{"formula": "zinc blende Al0.75Sc0.25N with C on 4.17% of the anion sites and O on 4.17% of the anion sites", "case": "no applied stress, one SQS realization with cell contents Al36Sc12C2N44O2", "xc": "r2SCAN", "remark": "not checked against measurements", "lattice constant a [Å]": 4.503}
{"formula": "GaN with 8.33% cation-site Cr doping in the layered-hexagonal (h-BN-type) phase, layers held planar", "case": "no applied stress, one SQS realization with cell contents Ga44Cr4N48", "xc": "r2SCAN", "remark": "not checked against measurements", "lattice constant a [Å]": 3.324, "lattice constant c [Å]": 4.662}
{"formula": "cubic rocksalt (B1) ZnO with lithium and aluminum substituting 4.17% and 4.17% of the cations, respectively", "case": "no applied stress, one SQS realization with cell contents Zn44Li2Al2O48", "xc": "LDA", "remark": "not checked against measurements", "lattice constant a [Å]": 4.198}
{"formula": "rock salt Al0.67Sc0.33N with Zn on 8.33% of the cation sites and Hf on 8.33% of the cation sites", "case": "stress-free, one quasi-random Al24Sc16Hf4Zn4N48 cell", "xc": "r2SCAN", "remark": "not checked against measurements", "lattice constant a [Å]": 4.292}
{"formula": "planar-constrained hexagonal h-Al0.67Sc0.33N with 2.08% of the cations replaced by Zn and 2.08% by Ti", "case": "no applied stress, one SQS realization with cell contents Al30Sc16TiZnN48", "xc": "LDA", "remark": "not checked against measurements", "lattice constant a [Å]": 3.412, "lattice constant c [Å]": 4.239}
{"formula": "planar-constrained hexagonal h-AlN with 25% of the cations replaced by Mg and 25% by Sn", "case": "no applied stress, one SQS realization with cell contents Al24Mg12Sn12N48", "xc": "r2SCAN+rVV10", "remark": "not checked against measurements", "lattice constant a [Å]": 3.459, "lattice constant c [Å]": 4.389}
{"formula": "polar orthorhombic (Pca21) Hf0.5Zr0.5O2 with Sr on 6.25% of the cation sites and Nb on 12.5% of the cation sites", "case": "stress-free, one quasi-random Hf13Zr13Nb4Sr2O64 cell", "xc": "r2SCAN", "remark": "not checked against measurements", "lattice constant a [Å]": 5.288, "lattice constant b [Å]": 5.065, "lattice constant c [Å]": 5.119}
{"formula": "cubic rocksalt (B1) AlN with indium and lutetium substituting 8.33% and 8.33% of the cations, respectively", "case": "no applied stress, one SQS realization with cell contents Al40In4Lu4N48", "xc": "r2SCAN+rVV10", "remark": "not checked against measurements", "lattice constant a [Å]": 4.175}
{"formula": "rock salt AlN with Mg on 8.33% of the cation sites and Ge on 8.33% of the cation sites", "case": "stress-free, one quasi-random Al40Mg4Ge4N48 cell", "xc": "PBEsol", "remark": "not checked against measurements", "lattice constant a [Å]": 4.077}
{"formula": "Sr+Ti co-substituted GaN in the zinc blende structure (cation site fractions: Sr 25%, Ti 25%)", "case": "no applied stress, one SQS realization with cell contents Ga24Sr12Ti12N48", "xc": "r2SCAN+rVV10", "remark": "not checked against measurements", "lattice constant a [Å]": 4.774}
{"formula": "Na+Y co-substituted ZnO in the zinc blende structure (cation site fractions: Na 4.17%, Y 4.17%)", "case": "no applied stress, one SQS realization with cell contents Zn44Na2Y2O48", "xc": "r2SCAN", "remark": "not checked against measurements", "lattice constant a [Å]": 4.596}
{"formula": "planar-constrained hexagonal h-GaN with 8.33% of the cations replaced by Zn and 8.33% by Hf", "case": "0% biaxial strain relative to the wurtzite phase's (0001) plane, one Ga40Zn4Hf4N48 SQS cell", "xc": "LDA", "remark": "not checked against measurements", "lattice constant a [Å]": 3.193, "lattice constant c [Å]": 4.967}
{"formula": "planar-constrained hexagonal h-GaN with 4.17% of the cations replaced by Be and 4.17% by Si", "case": "no applied stress, one SQS realization with cell contents Ga44Be2Si2N48", "xc": "LDA", "remark": "not checked against measurements", "lattice constant a [Å]": 3.247, "lattice constant c [Å]": 4.678}
{"formula": "wurtzite GaN alloyed with Sr and Si at 25% and 25% of the cation sites, respectively", "case": "no applied stress, one SQS realization with cell contents Ga24Sr12Si12N48", "xc": "r2SCAN+rVV10", "remark": "not checked against measurements", "lattice constant a [Å]": 3.341, "lattice constant c [Å]": 5.264}
{"formula": "perovskite CaTiO3 with 1 In for Ti and 1 interstitial H in 8 formula units", "case": "lowest arrangement found, stress-free, space group P1, pseudocubic axes a ≤ b ≤ c", "xc": "PBEsol", "remark": "not checked against measurements", "lattice constant a [Å]": 3.828, "lattice constant b [Å]": 3.850, "lattice constant c [Å]": 3.864, "volume per formula unit [Å³]": 56.93, "mean bond angle at the anions that join octahedra [degrees]": 150.8, "largest deviation of a cell angle from 90° [degrees]": 1.7}
{"formula": "ZrPtGa", "sg": "P-62m, hexagonal", "xc": "PBEsol", "remark": "the lattice has imaginary phonons at 295 K in one or more functionals", "lattice constant a [Å]": 7.101, "lattice constant c [Å]": 3.5555}
{"formula": "Na+In co-substituted ZnO in the zinc blende structure (cation site fractions: Na 8.33%, In 8.33%)", "case": "no applied stress, one SQS realization with cell contents Zn40Na4In4O48", "xc": "r2SCAN+rVV10", "remark": "not checked against measurements", "lattice constant a [Å]": 4.607}
{"formula": "polar Pca2₁ phase of ZrO2 with 6.25 cat.% Ca and compensating vacancies on 3.12% of O sites", "case": "(111) film, 0% biaxial strain, one Zr30Ca2O62 SQS", "xc": "PBEsol", "remark": "not checked against measurements; the polar phase is strongly distorted", "lattice constant a [Å]": 5.202, "lattice constant b [Å]": 5.085, "lattice constant c [Å]": 5.135}
{"formula": "Be", "sg": "P6_3/mmc, hexagonal", "xc": "RPBE", "lattice constant a [Å]": 2.283, "lattice constant c [Å]": 3.594}
{"formula": "(Zn, Ta) co-doped anatase TiO2 (1 Zn_Ti + 2 Ta_Ti in 16 f.u.)", "case": "stress-free P-4m2 cell, most stable atomic arrangement found, axes from the ideal anatase unit cell (a ≤ b)", "xc": "PBEsol", "remark": "not checked against measurements", "lattice constant a [Å]": 3.782, "lattice constant b [Å]": 3.782, "lattice constant c [Å]": 9.716, "volume per formula unit [Å³]": 34.75}
{"formula": "planar-constrained hexagonal h-AlN with 25% of the cations replaced by Sr and 25% by Ti", "case": "no applied stress, one SQS realization with cell contents Al24Sr12Ti12N48", "xc": "r2SCAN", "remark": "not checked against measurements", "lattice constant a [Å]": 3.575, "lattice constant c [Å]": 4.584}
{"formula": "rock-salt CaO with 4 Zn for Ca in 16 formula units", "case": "one quasi-random cell, stress-free, space group Cm, pseudocubic axes a ≤ b ≤ c", "xc": "LDA", "remark": "not checked against measurements; functionals give different space groups", "lattice constant a [Å]": 4.574, "lattice constant b [Å]": 4.574, "lattice constant c [Å]": 4.630, "volume per formula unit [Å³]": 24.22, "largest deviation of a cell angle from 90° [degrees]": 0.1}
{"formula": "Hf0.5Zr0.5O2 (polar orthorhombic, No. 29) doped with Al and Mo on 12.5% and 6.25% of the cation sites respectively", "case": "no applied stress, one SQS realization with cell contents Hf13Zr13Al4Mo2O64", "xc": "r2SCAN+rVV10", "remark": "not checked against measurements", "lattice constant a [Å]": 5.276, "lattice constant b [Å]": 4.989, "lattice constant c [Å]": 5.030}
{"formula": "cubic rocksalt (B1) AlN with calcium and germanium substituting 4.17% and 4.17% of the cations, respectively", "case": "no applied stress, one SQS realization with cell contents Al44Ca2Ge2N48", "xc": "r2SCAN", "remark": "not checked against measurements", "lattice constant a [Å]": 4.085}
{"formula": "layered hexagonal (held flat) Zn0.67Mg0.33O with In on 4.17% of the cation sites and compensating vacancies on 2.08% of the cation sites", "case": "stress-free, one quasi-random Zn29Mg16In2O48 cell", "xc": "r2SCAN+rVV10", "remark": "not checked against measurements", "lattice constant a [Å]": 3.457, "lattice constant c [Å]": 4.339}
{"formula": "planar-constrained hexagonal h-GaN with 16.7% of the cations replaced by Li and 16.7% by Ta", "case": "no applied stress, one SQS realization with cell contents Ga32Li8Ta8N48", "xc": "PBEsol", "remark": "not checked against measurements", "lattice constant a [Å]": 3.389, "lattice constant c [Å]": 4.570}
{"formula": "perovskite SrTiO3 with 2 Ba for Sr and 2 Hf for Ti in 8 formula units", "case": "one quasi-random cell, stress-free, space group Cc, pseudocubic axes a ≤ b ≤ c", "xc": "PBEsol", "remark": "not checked against measurements", "lattice constant a [Å]": 3.959, "lattice constant b [Å]": 3.959, "lattice constant c [Å]": 3.989, "volume per formula unit [Å³]": 62.53, "mean bond angle at the anions that join octahedra [degrees]": 167.3, "largest deviation of a cell angle from 90° [degrees]": 0.2}
{"formula": "zinc blende GaN with Nd on 25% of the cation sites", "case": "stress-free, one quasi-random Ga36Nd12N48 cell", "xc": "PBEsol", "remark": "not checked against measurements", "lattice constant a [Å]": 4.722}
{"formula": "polar Pca2₁ phase of Hf0.5Zr0.5O2 with 6.25 cat.% Sn", "case": "(111) film, +2% biaxial strain, one Hf15Zr15Sn2O64 SQS", "xc": "r2SCAN+rVV10", "remark": "not checked against measurements", "lattice constant a [Å]": 5.316, "lattice constant b [Å]": 5.073, "lattice constant c [Å]": 5.095}
{"formula": "LiRh3", "sg": "Imm2, orthorhombic", "xc": "r2SCAN", "lattice constant a [Å]": 2.6543, "lattice constant b [Å]": 8.5778, "lattice constant c [Å]": 4.6497}
{"formula": "planar-constrained hexagonal h-AlN with 16.7% of the cations replaced by Mg and 16.7% by Si", "case": "0% biaxial strain relative to the wurtzite phase's (0001) plane, one Al32Mg8Si8N48 SQS cell", "xc": "r2SCAN+rVV10", "remark": "not checked against measurements", "lattice constant a [Å]": 3.116, "lattice constant c [Å]": 4.445}
{"formula": "(001)-oriented SrTiO3/SrZrO3 perovskite superlattice", "case": "3+1 cation planes per period, relaxed, P1c1, axes of the pseudocubic cell with a ≤ b", "xc": "LDA", "remark": "not checked against measurements; its symmetry isn't settled", "lattice constant a [Å]": 3.902, "lattice constant b [Å]": 3.902, "lattice constant c [Å]": 3.913, "volume per formula unit [Å³]": 59.59, "mean bond angle at the anions that join octahedra [degrees]": 166.2, "largest deviation of a cell angle from 90° [degrees]": 0.1}